Tetrakis(dimethylamido)zirconium adsorbed on a full inhibitor layer of (dimethylamino)trimethylsilane (bound by SiMe3(NMe2) + H* → SiC3H9* + C2H7N; 2.8 per nm²), less one molecule per cell, on a-SiO₂ with a surface OH coverage of 4.1 per nm² (cell footprint 1.45 nm²) was studied in transition-state theory on ωB97M-V//r2SCAN+rVV10 (remark: not checked against measurements; one patch of a glass that a learned potential made; the slab has a lower form; with estimated vibrations), where its Arrhenius activation energy of molecular desorption (250 °C) equals 0.73 eV, its log10 of the rate constant of molecular desorption in s⁻¹ (150 °C) equals 10.2, its log10 of the rate constant of molecular desorption in s⁻¹ (250 °C) equals 11.9 and its log10 of the rate constant of molecular desorption in s⁻¹ (350 °C) equals 13.0.